Ni4 O8 Sr1 (space group R-3m), Ge atom occupying an O lattice site (site 2 of 2), 1/16 substitution by r2SCAN => lattice parameter a 5.775 Å, lattice constant c 17.64 Å, mean dopant-site bond length (CN = 3) 1.838 Å, volumetric strain based on volume per atom 0.140 %
C1 N1 S1 Tl1 (space group Pbcm), (010)-oriented surface, 6.7 Å thick by r2SCAN => ionization potential (IP) 6.1 eV
As2 Ga1 In2 Sb1 (space group Pmm2) by SG4 => theoretical gap between the highest occupied and lowest unoccupied levels 0.000 eV
Pb1 S3 Sn2 (space group P-3m1), Sb atom occupying a Pb lattice site, 1/4 substitution by HSE06 => theoretical largest energy gap near the Fermi level 0.227 eV, theoretical gap between the highest occupied and lowest unoccupied levels 0.000 eV